DFT results

compound	symmetry	system	functional	remark	result
Y6C2PS3	C2/m	(010) surface, 11.3 Å film	r2SCAN meta-GGA	-	workfunction 2.21 eV
Pb4Si4Ge5C3	Imm2	-	DFT-LDA	doubtful: it includes the strain energy of another functional's geometry	energy relative to the composition-weighted average of PbSiGe2 and PbSiC2 in their Amm2 forms 100.0 meV/atom
CdCsAs	-	(100)-oriented film, about 9 Å thick (on the ordered crystal's own axes)	HISS	-	ionization potential 3.26 eV
Ni2Pt (0 0 1) surface	I41/amd	5.5 Å film	r2SCAN meta-GGA	-	near-Fermi-level density of states (DOS, window half-width ≈ 0.2 eV) 1.152 states/eV per atom; maximum atom-resolved spin moment 0.987 μ_B